{"compound": "B2 AlCo", "space_group": "Pm3̄m", "method": "RPBE", "average DOS within approximately ±0.2 eV of the Fermi level [states/eV per atom]": 0.434, "average electron speed at the Fermi level [10⁵ m/s]": 2.795}
{"compound": "ordered Sn₀.₅Ge₀.₅", "space_group": "P6₃/mmc", "method": "DFT (r2SCAN)", "remark": "doubtful: it includes the strain energy of another functional's geometry", "total-energy difference E − E_I4̄m2 [meV per atom]": 22.56}
{"compound": "Sr₄N₂O", "space_group": "I4/mmm", "method": "MACE-MPA-0 (machine-learned potential)", "C11 [GPa]": 121.6, "C12 [GPa]": 17.93, "C13 [GPa]": 18.43, "C33 [GPa]": 139.6, "C44 [GPa]": -12.40}
{"compound": "MgZn6O7", "space_group": "C2/m", "method": "DFT-LDA", "E_f [eV atom⁻¹]": -2.06}
{"compound": "ordered Ge₀.₁₂₅Sn₀.₈₇₅", "space_group": "P4̄3m", "system": "-1.6% [110] uniaxial strain", "method": "DFT (r2SCAN)", "average DOS within approximately ±0.2 eV of the Fermi level [states/eV per atom]": 0.054, "elastic strain energy [meV per atom]": 2.013, "σ (uniaxial, tension positive) [GPa]": -1.155}
{"compound": "SnLi₂TeO₆", "space_group": "R3", "method": "revTPSS", "hole effective mass (harmonic mean over directions) [m_e]": 2.414}
{"compound": "hexagonal Ge₂Sb₂Te₅", "space_group": "P3̄m1", "system": "+2% [11̄00] uniaxial strain", "method": "rev-vdW-DF2", "remark": "doubtful: the gap is so narrow that the bands may be crossed or inverted", "calculated VBM–CBM gap [eV]": 0.11, "observed": "unstrained Ge2Sb2Te5 (hexagonal, P-3m1): optical gap = 0.5 eV"}
{"compound": "NiCoPtFe", "space_group": "Pmmm", "method": "SevenNet-0 (machine-learned potential)", "lowest optical phonon frequency at Γ (imaginary shown as negative) [cm-1]": 61.70}